Within rev-vdW-DF2//r2SCAN+rVV10, initially unpassivated ruthenium (10-10) surface with fluorine adsorbed to an areal density of 26.2 atoms/nm² (surface unit cell of 0.92 nm²) (remark: a rebuilt layer, which a real surface needn't reach; its electronic state is in doubt; r2SCAN+rVV10 missed its lab check on level shifts; r2SCAN+rVV10's magnetism here may be an artefact) is found to have an electronic work function of 7.21 eV and a Φ(modified) − Φ(unmodified) of 2.20 eV. Within r2SCAN+rVV10, a bilayer of SnSSe (S-Sn-Se from the bottom) on SnSSe (Se-Sn-S from the bottom) sliding from AcB CaB to AcB AbC stacking (stacking order: bottom → top, anions: uppercase) (remark: not checked against measurements) is found to have a sliding barrier per area ΔE/A of 1.579 meV Å⁻², a max. interlayer shear stress of 373 MPa, a monolayer (1L) 2D stiffness C11 of 76.1 N/m and a monolayer (1L) 2D stiffness C12 of 18.9 N/m. Within B3LYP-D4/C-PCM, the third intermediate in the aqueous cleavage of the Si-O bond of Si(OH)3-OSi(CH3)3 (a cluster model of a silylated oxide or low-k film) by H3PO4 (3 further explicit waters, etchant at 1 mol/L, associative path; at this point: adduct) is found to have a d(Si–O) for the bond to the leaving group of 1.847 Å. Within HSE06 ΔSCF on r2SCAN geometries, a Ga atom (neighbours O at 1.82, 1.83, 1.85 and 1.88 Å; nearest metal In at 3.04 Å) in amorphous In-Ga-Zn-O (In:Ga:Zn = 4:1:1) (no defects, quench #7) (remark: not checked against measurements; a learned potential made the glass) is found to have a ΔEB(Ga 2p) with respect to the pristine-film Ga average of -0.37 eV.